First-principles data

r2SCAN+rVV10//rev-vdW-DF2 predicts that the reaction Ru(PhEt)* + O* → Ru(cyclo[C(CHCH3)CHCHCHCHCH])* + OH* on Ru(10-11) (PhEt: ethylbenzene) (remark: this method puts whole depositions too far uphill) has a reaction energy (each species adsorbed separately) of -0.39 eV.